DFT results

When orthorhombic Ba3O9SnTiZr (space group Amm2) is calculated with PBE+U (remark: doubtful: the cell and its end members may not have kept one structure), the alloy formation enthalpy from the Cmmm parent compounds Ba3Ti2SnO9 and Ba3Zr2SnO9 is 1.417 meV per atom.